Calculated properties

Crystal, System, Method, Remark, Initial-state O 1s binding-energy shift (relative to its element's mean in the defect-free film) [eV], Initial-state O 1s binding-energy shift (relative to the same atom without the defect) [eV]
amorphous InGaZnO4 of low density (5.24 g/cm³), "O atom (bonded to 1 In, 1 Ga and 1 Zn; to 1 In and 2 Ga without the defect; 2.10 Å from the defect) at an O vacancy holding one H (charge +1; as H on metal; the missing O was bonded to 1 Ga and 2 Zn; nearest metals Ga at 1.6 Å, Zn at 2.0 Å, Zn at 2.1 Å, Zn at 3.4 Å and Ga at 3.6 Å)", r²SCAN, "not checked against measurements; a learned potential made the glass; without the cell's charged background, about 0.2 eV higher per unit of positive charge; with the core hole its sign may differ", -0.35, 0.23